DFT results

3C-silicon carbide (F-43m, No. 216), point defect Au_Si, μ_tot(q = 0) = 3 μB, μ_tot(q = -1) = 2 μB by r2SCAN + one-dimensional multiphonon theory with HSE06 coupling (remark: the spin is unsure; from an extrapolated curve; other routes probably dominate; such values missed their lab check badly, and real capture can be far faster) -> direct non-radiative multiphonon capture cross-section for holes at 300 K, defect initially in charge state -1 3.9e-21 cm²
α-Al2O3 (R-3c), interstitial Fe, net spin 2 μB at charge +2 and 3 μB at charge +1, in a metastable form at charge +2 by HSE06 + one-dimensional multiphonon theory (remark: a lower electronic state was found; other routes probably dominate; depends on where the coupling is taken; such values missed their lab check badly, and real capture can be far faster) -> direct multiphonon electron capture cross-section at 300 K, charge state +2 5.9e-20 cm², direct multiphonon electron capture cross-section at 150 K, charge state +2 5.9e-20 cm², direct multiphonon electron capture cross-section at 450 K, charge state +2 1.5e-19 cm², nonradiative electron capture coefficient at 300 K, direct multiphonon emission, for a center initially in charge state +2 1.1e-12 cm³/s, activation energy of the electron capture cross-section near 300 K, charge state +2 0.03 eV
wurtzite ZnO (P63mc), Ir on Zn's site, net spin 0 μB at charge +3 and 1 μB at charge +2 by HISS + one-dimensional multiphonon theory with HSE06 coupling (remark: the carrier changes its orbital on the way; the repulsion is overstated; such values missed their lab check badly, and real capture can be far faster) -> direct non-radiative multiphonon capture cross-section for holes at 300 K, defect initially in charge state +2 4.8e-20 cm²
monoclinic zirconia (P2_1/c, No. 14), point defect N_i, total magnetization (μB): 1 for q = +4, 0 for q = +3, metastable minimum for q = +4 by HSE06 + one-dimensional multiphonon theory (remark: one charge is never the lowest (negative U); the host also self-traps holes; from an extrapolated curve; the repulsion is overstated; such values missed their lab check badly, and real capture can be far faster) -> direct non-radiative multiphonon capture cross-section for holes at 300 K, defect initially in charge state +3 1.4e-24 cm², direct non-radiative multiphonon capture cross-section for holes at 450 K, defect initially in charge state +3 1.7e-22 cm², nonradiative hole capture coefficient at 300 K, direct multiphonon emission, for a centre initially in charge state +3 8.8e-18 cm³/s
tetragonal SrTiO3 (I4/mcm), W on Ti's site, net spin 0 μB at charge +2 and 1 μB at charge +1 by HISS + one-dimensional multiphonon theory with HSE06 coupling (remark: depends on the cell's size; may include a distortion of the host itself; other routes probably dominate; such values missed their lab check badly, and real capture can be far faster) -> direct multiphonon electron capture cross-section at 300 K, charge state +2 4.1e-15 cm²
InGaZnO4 (P2/m), Li on Zn's site next to N on O's site, with its cations ordered, on the O site with 2 Ga + 2 Zn neighbours at a mean 1.99 Å, net spin 1 μB at charge +3 and 2 μB at charge +2, in a metastable form at charge +2 by HISS + one-dimensional multiphonon theory with HSE06 coupling (remark: one charge is never the lowest (negative U); from an extrapolated curve; near or past the s-wave limit, so it only shows fast capture; such values missed their lab check badly, and real capture can be far faster) -> direct multiphonon electron capture cross-section at 300 K, charge state +3 1.7e-12 cm²
bixbyite In2O3 (Ia-3), Hg on In's site, on the In site with 6 O neighbours at a mean 2.19 Å, net spin 0 μB at charge +1 and 1 μB at charge 0 by r2SCAN + one-dimensional multiphonon theory with HSE06 coupling (remark: the host also self-traps holes; such values missed their lab check badly, and real capture can be far faster) -> direct non-radiative multiphonon capture cross-section for holes at 300 K, defect initially in charge state 0 1.4e-15 cm²
silicon, (O_i + Au_Si) complex, μ_tot(q = +1) = 0 μB, μ_tot(q = 0) = 1 μB by HISS + one-dimensional multiphonon theory with HSE06 coupling (remark: from an extrapolated curve; such values missed their lab check badly, and real capture can be far faster) -> direct non-radiative multiphonon capture cross-section for holes at 300 K, defect initially in charge state 0 4.1e-16 cm²